Calculated properties

the gas-phase reaction Hf(OMe)4 + HF → HfF(OMe)3 + MeOH was studied in ωB97M-V//PBE0-D3(BJ) (remark: not checked against measurements), where its enthalpy of reaction at 298 K equals -48.5 kJ mol⁻¹, its ΔGr at 298 K and 1 bar equals -56 kJ mol⁻¹, its ΔGr at 500 K and 1 bar equals -63 kJ mol⁻¹ and its ΔGr at 700 K and 1 bar equals -71 kJ mol⁻¹.

A Ga atom (bonded to 5 O at 1.89 to 2.14 Å) in amorphous In-Ga oxide (In:Ga = 1:5) (defect-free, quenched sample 2) was studied in r2SCAN with semicore states (remark: such values missed their lab check; a learned potential made the glass), where its ⁷¹Ga quadrupole coupling C_Q (eQV_zz/h) equals -22.3 MHz.

Within PBEsol, the substitutionally Ga-doped Σ5 (210)[001] symmetric tilt GB in fcc Al (0 K tensile test normal to the GB at fixed cross section, one Ga solute per 0.18 nm² of GB, bicrystal model with 32 sites, 4.0 Å smallest width and 15 Å GB spacing, elongation relative to the clean bicrystal, tension positive) is found to have a normal stress σn (ε = 16.5%) of 8.3 GPa.

Within a collision-limit estimate on PBE0-D3(BJ), the gas-phase reaction SiEtCl3 → SiCl3 + Et (remark: not checked against measurements) is found to have a log10 of the upper limit to the high-pressure-limit rate constant (s⁻¹) at 200 °C of -20.1, a log10 of the upper limit to the high-pressure-limit rate constant (s⁻¹) at 300 °C of -13.1 and a log10 of the upper limit to the high-pressure-limit rate constant (s⁻¹) at 400 °C of -8.3.

the reaction TiBr4* → TiBr3* + Br* on Si-terminated C54-TiSi2(111) precovered with 8.8 Br per nm² (1.36 nm² cell) was studied in rev-vdW-DF2 (remark: this method missed its lab check on clean surfaces' barriers; the layer has a lower arrangement that the search missed; the barrier may be too high, as the path starts above the reactants' lowest state; the surface itself rearranges; the layer rearranges into a higher form than its reference, and a lower one may exist; the search may have missed a lower arrangement of the layer; may include a further rebuilding of the surface; the layer is metastable; DFT didn't follow the whole path; it binds differently on the clean surface), where its ΔΔE_TS (covered − clean, each vs. gas phase) equals 2.99 eV.

Within optB88-vdW//rev-vdW-DF2, W((CH3)3CN)2 adsorbed on W(110) (remark: the same calculation in rev-vdW-DF2 missed its lab check) is found to have a formation energy referenced to solid W and gas-phase CH4, NH3 and H2 of 2.84 eV.

Within r2SCAN, H solute at the Σ9(221)[1-10] STGB in bcc Mo (X_Mo substitutional at the GB, distance to GB plane 2.3 Å, one X atom per 0.89 nm²) (remark: this method missed its lab check; the solute relaxes over 1 Å off that site) is found to have a solute segregation energy, referenced to an interstitial site in bulk Mo (negative values favour segregation) of -0.13 eV.

A free-standing 0.96 nm diameter [100] nanowire of IrAl (space group Pm-3m, no. 221) (wire stoichiometry Al8Ir8, 16 atoms in the 1D unit cell) was studied in r2SCAN, where its DOS at EF equals 0.376 states/(eV atom).